First-principles data

ilmenite-type sodium manganese trichloride(0001) surface, 12.3 Å thin film by HSE06 → computed bandgap energy 5.2 eV
Hf6Ir5Rh (P-1), neutral Ir vacancy (next to 7 Hf and 4 Ir), 24-atom cell by HSE06 → DOS within ~0.4 eV of E_F 0.360 states/eV per atom
SrCa₂Au (P4mm) by PET-MAD-S 1.6 (machine-learned potential) → bulk modulus B 26 GPa
Cd₃Zn₃STe₅ (P1) by HSE06 → computed maximum bandgap in the neighbourhood of the Fermi energy 1.521 eV, computed E_gap (HOMO-LUMO) 1.521 eV